First-principles data

Crystal & Symmetry & System & Theory & Remark & Result \\
\hline
NaMgAuSnO4 & P21/c & - & DD-r2SCANH with spin-orbit coupling & - & theoretical band gap 2.27 eV \\
K2Na2TlHg2VSe6S2 & P2 & - & r2SCAN+rVV10 & - & heat of formation -0.82 eV/atom \\
nickel monoboride (NiB) & P42/nmc & (001) face, no spin & r2SCAN & - & work function Φ 5.18 eV \\
CaTbScO4 & Pnma & - & r2SCAN & 4f moments left out & net magnetic moment μ 0.00 Bohr magnetons per atom \\